Simulation summary

We ran HSE06 on ZnPt2Si2 in C2/m (on the lattice of MgPt2Si2) and found that its calculated band gap is 0.00 eV.